Simulation summary

r²SCAN+rVV10 gives free-OH-terminated a-SiO2 with 4.1 HF/nm² adsorbed (rearranged structure) (1.45 nm² surface cell) (remark: a rebuilt layer, which a real surface needn't reach; one patch of a glass that a learned potential made) a conduction band edge of the slab's upper half on the absolute (vacuum) scale of -1.65 eV.
HSE06//r²SCAN+rVV10 predicts that HBr-treated amorphous InGaZnO4 (bare before treatment, 7.7 HBr/nm² adsorbed) (1.16 nm² surface cell) (remark: a rebuilt layer, which a real surface needn't reach; one patch of a glass that a learned potential made) has a conduction band edge of the slab's upper half on the absolute (vacuum) scale of -5.75 eV.